Simulation summary

* Si(111) whose top-layer Si atoms each carry one H, etch step (*Si)GeI3 + HF(g) → *SiH + GeI3F(g) (HF breaking the last Ge-Si back bond), 1.15 nm² cell: r²SCAN+rVV10 length of the new Si-H bond in the product 1.50 Å